First-principles data

At the r2SCAN molecular dynamics level, one impact of a neutral 50 eV Ar atom on α-quartz SiO2(0001) with 9.7 geminal silanols per nm², after 6.3 exchanges per nm² of OH for Cl (incident along the normal, aimed at a point 0.1 Å from the highest Si atom, on a line that passes 1.97 Å from Cl 2.7 Å above the top and 1.32 Å from H 1.7 Å above the top, slab at 0 K, depths below the host's highest atom, negative above it) (remark: the total energy wasn't well conserved; one trajectory, not a mean) shows a projectile's kinetic energy 26.5 fs into the simulation of 45.39 eV, a projectile's kinetic energy 30.9 fs into the simulation of 40.80 eV, a projectile's kinetic energy 39.8 fs into the simulation of 12.42 eV, a projectile's kinetic energy 87.7 fs into the simulation of 0.25 eV, a projectile's kinetic energy 209 fs into the simulation of 0.36 eV and a projectile's kinetic energy 331 fs into the simulation of 0.40 eV.